Calculated properties

According to SevenNet-0+D3(BJ) (machine-learned potential), ordered TiSn<sub>0.5</sub>Si<sub>0.5</sub>O<sub>4</sub> [#44] (remark: without LO-TO splitting) has a top zone-centre optical mode of 805 1/cm.
At the PBEsol level, NiPd<sub>4</sub>In [#65] (under an applied pressure of 6 GPa) shows a density of states within about 0.2 eV of the Fermi energy of 0.931 states/eV per atom, a spin polarization near the Fermi level of -33.38 % and a largest local spin magnetic moment μ<sub>spin</sub> of 0.381 Bohr magnetons.
At the HSE06 level, Co [#229] shows a theoretical E<sub>g</sub> of 0.00 eV. Measurements on Co (phase not stated) find a band gap of 0 eV (a metal, no gap).
According to PBEsol, CoCu<sub>11</sub> [#12] has a formation enthalpy of 0.05 eV per atom.
At the PET-OMat-S (machine-learned potential) level, LaMnAl<sub>4</sub> [#51] shows a Hill shear modulus of 49.15 GPa, a modulus of elasticity (Hill average) of 121.2 GPa, a Poisson's ratio (Voigt–Reuss–Hill average) of 0.233, a speed of sound (longitudinal, polycrystalline) of 5.653 km/s, a polycrystalline transverse sound velocity of 3.334 km/s and a Debye temperature Θ<sub>D</sub> from the average sound velocity of 413.0 K.
According to PBEsol, Al3Sc2In2N7 [I4/mmm] (+1.5% biaxial strain in the (001) plane) has a hole effective mass (harmonic mean over directions) of 0.585 m_e, an E<sub>strain</sub> of 4.956 meV per atom and a ⟨σ<sub>∥</sub>⟩ (tension positive) of 5.017 GPa.
According to PBEsol, CsCl-type CaO has a formation enthalpy of -2.60 eV per atom. Measurements on CaO (cubic, Fm-3m) find a formation enthalpy of -151.9 kcal/mol.
According to PBEsol, ordered Mg<sub>0.25</sub>Cd<sub>0.25</sub>Zn<sub>0.5</sub>O [#156] has a formation enthalpy of -1.65 eV per atom.
According to B3PW91, CaZnCdSO6 [R3] has a 50th-percentile optical transition energy of 12.10 eV.
At the r2SCAN+rVV10 level, MoSeTe [Cm] (-1.5% biaxial strain in the (100) plane, other dimensions held) shows a nearest-neighbor distance averaged over all atoms of 2.587 Å, a smallest first-neighbour distance of tellurium of 2.696 Å and a longest Te–neighbour distance in the first coordination sphere of 2.711 Å.
At the HSE06 level, La3MnAlS7 [P6_3, hexagonal] (in the ferromagnetic phase) shows a theoretical E<sub>g</sub> of 2.68 eV.
According to mTASK, Fr<sub>2</sub>PtF<sub>6</sub> [#225] has an effective mass of electrons of 5.74 m_e.